Q: What does PBEsol + dilute-defect thermodynamics give for Mo on Si's site paired with interstitial Si in MoSi2 (I4/mmm) (lowest such form found) (remark: not checked against measurements; may not be converged with the cell's size)?
A: The effective defect formation energy E_f,eff from the local Arrhenius slope of concentration at 300 °C, stoichiometric compound is 8.70 eV, the apparent defect formation energy at 300 °C, 0.2 at.% excess Mo is 5.37 eV and the apparent defect formation energy at 300 °C, 0.2 at.% excess Si is 11.08 eV.